Computed values

[r2SCAN+U] Ti4V(PO4)6 in R-3: log moment slope with log volume = -0.01, hydrostatic bulk modulus = 112 GPa